Computed values

* cubic perovskite HfSrO3: DD-r²SCANH with spin-orbit coupling excess of the least direct gap over the band gap by DD-r2SCANH 0.19 eV
* barium zinc fluoride (BaZn2F6) in #193: DD-r²SCANH with spin-orbit coupling excess of the least direct gap over the band gap by DD-r2SCANH 0.12 eV
* B4SeS3 in #164: DD-r²SCANH with spin-orbit coupling excess of the least direct gap over the band gap by DD-r2SCANH 0.07 eV
* copper titanium oxide (Cu2Ti2O5) in #12: DD-r²SCANH with spin-orbit coupling excess of the least direct gap over the band gap by DD-r2SCANH 0.00 eV